DFT results

compound, space group, system, method, result
RbIF, I4/mmm, -, hybrid DFT (HSE06), min. optical phonon freq. at Γ (imag. as negative) 41.15 cm⁻¹
RuSi, No. 62, in the unit cell of NiSi, DFT (PBEsol), min. optical phonon freq. at Γ (imag. as negative) 144.2 cm⁻¹
HgZnSeTe, No. 9, -, DFT (r2SCAN), min. optical phonon freq. at Γ (imag. as negative) 27.20 cm⁻¹
Ti3Pt2Al, P4/mmm, -, PET-OMat-S (machine-learned potential), min. optical phonon freq. at Γ (imag. as negative) 63.15 cm⁻¹
CsPt2Se3, No. 166, -, DFT (r2SCAN), "min. optical phonon freq. at Γ (imag. as negative) 37.05 cm⁻¹; lattice thermal conductivity at 300 K, averaged over x, y and z 2.135 W/(m K); κ_lat ⊥ c at 300 K 3.006 W/(m K); κ_ph ∥ c at 300 K 0.393 W/(m K); average lattice thermal conductivity of the isotopically pure crystal at 300 K 2.214 W/(m K)"
Mg4LaY, F-43m, -1.5% biaxial strain in the (110) plane, hybrid DFT (HSE06), min. optical phonon freq. at Γ (imag. as negative) 67.30 cm⁻¹
PbZn4Te2Se3, No. 8, -, DFT (PBEsol), min. optical phonon freq. at Γ (imag. as negative) 32.03 cm⁻¹; average high-frequency dielectric constant 9.052; directionally averaged long-wavelength refractive index 3.009
NbRu2Al, Fm-3m, -, PET-OMat-S (machine-learned potential), min. optical phonon freq. at Γ (imag. as negative) 196.9 cm⁻¹
CaY2Zn2Au, No. 107, -, DFT (PBEsol), min. optical phonon freq. at Γ (imag. as negative) 29.83 cm⁻¹
KNa2BiBr6, No. 146, +1.6% (0001) biaxial strain, DFT (r2SCAN), min. optical phonon freq. at Γ (imag. as negative) 44.79 cm⁻¹
La4NAsSb2, No. 10, -, DFT (r2SCAN), min. optical phonon freq. at Γ (imag. as negative) -164.3 cm⁻¹
GeSSe, No. 164, in the unit cell of HfSSe, rVV10, min. optical phonon freq. at Γ (imag. as negative) 20.15 cm⁻¹
ScGa2AlN4, No. 65, +1% (010) biaxial strain, DFT (PBEsol), min. optical phonon freq. at Γ (imag. as negative) 132.9 cm⁻¹
In3Al2P2Sb3, No. 160, -, DFT (PBEsol), min. optical phonon freq. at Γ (imag. as negative) 25.70 cm⁻¹
Y2NiAg, Amm2, +2.25% shear strain between [001] and [100], MACE-MPA-0 (machine-learned potential), min. optical phonon freq. at Γ (imag. as negative) 85.82 cm⁻¹
Sc6Bi2SbS3, No. 12, under uniaxial strain of +1.6% in the [010] direction, DFT (PBEsol), min. optical phonon freq. at Γ (imag. as negative) 69.99 cm⁻¹
rhombohedral Bi, R-3m, +1.5% uniaxial strain along [1-100], DFT (r2SCAN), min. optical phonon freq. at Γ (imag. as negative) 82.53 cm⁻¹
NiSi2, No. 123, -, DFT (r2SCAN), min. optical phonon freq. at Γ (imag. as negative) 194.6 cm⁻¹
SnO, No. 31, shear strain of +1.2% between the [100] and [001] directions, rVV10, min. optical phonon freq. at Γ (imag. as negative) 93.46 cm⁻¹
PbGeO4, No. 113, -, PET-OMAD-S (machine-learned potential), min. optical phonon freq. at Γ (imag. as negative) 82.74 cm⁻¹
In3GaTe2Se2, No. 160, shear strain of +2.25% between the [1-100] and [11-20] directions, r2SCAN+D3(BJ), min. optical phonon freq. at Γ (imag. as negative) 17.11 cm⁻¹
In3AlAs3Sb, Pmm2, at 0.5 GPa, hybrid DFT (HSE06), min. optical phonon freq. at Γ (imag. as negative) 43.80 cm⁻¹
AgSn2, No. 140, -, hybrid DFT (HSE06), min. optical phonon freq. at Γ (imag. as negative) 34.49 cm⁻¹
AlB3P2As2, No. 156, -, DFT (r2SCAN), min. optical phonon freq. at Γ (imag. as negative) 75.20 cm⁻¹
Li3SbSe4, P-43m, -, DFT (PBEsol), "min. optical phonon freq. at Γ (imag. as negative) 58.15 cm⁻¹; lattice thermal conductivity at 300 K, averaged over x, y and z 1.827 W/(m K); average lattice thermal conductivity of the isotopically pure crystal at 300 K 1.850 W/(m K)"
WMoS4, No. 187, under uniaxial strain of -1% in the [11-20] direction, BEEF-vdW, min. optical phonon freq. at Γ (imag. as negative) 16.51 cm⁻¹
Ti4W, R-3m, -, hybrid DFT (HSE06), min. optical phonon freq. at Γ (imag. as negative) -75.25 cm⁻¹
Y2Te3, No. 70, -, DFT (PBEsol), min. optical phonon freq. at Γ (imag. as negative) 33.98 cm⁻¹
NiAlGa, No. 38, -, DFT (PBEsol), min. optical phonon freq. at Γ (imag. as negative) 86.74 cm⁻¹
MgZn4Se3Te2, No. 8, -2% (001) biaxial strain, DFT (PBEsol), min. optical phonon freq. at Γ (imag. as negative) 43.73 cm⁻¹
RuCuAl4, No. 166, -, DFT (PBEsol), "min. optical phonon freq. at Γ (imag. as negative) 93.96 cm⁻¹; ρ_ab (phonon-limited, 300 K) 12.29 μΩ·cm; ρ_ph(300 K) along c 32.84 μΩ·cm; total EPC strength λ 0.429; conduction-electron mean free path at 300 K 8.469 nm"
HfGeO4, I41/amd, -, PET-OMat-S (machine-learned potential), "min. optical phonon freq. at Γ (imag. as negative) 126.3 cm⁻¹; lattice thermal conductivity at 300 K, averaged over x, y and z 11.01 W/(m K); κ_lat ⊥ c at 300 K 10.19 W/(m K); κ_ph ∥ c at 300 K 12.64 W/(m K); average lattice thermal conductivity of the isotopically pure crystal at 300 K 11.09 W/(m K)"